Calculations on Rb2ZrF6 (#164) with hybrid DFT (HSE06) yield a highest phonon at Γ with LO-TO splitting of 579 cm⁻¹. Calculations on α-BeO with LAK yield a lattice constant a of 2.703 Å and a lattice constant c of 4.390 Å. In experiments on BeO (P63mc), a = 2.698 Å.